DFT results

Within DFT (r2SCAN), Pt2LuSi (Pnma, orthorhombic) is found to have a shear modulus of 65 GPa and a Young's modulus of 174 GPa.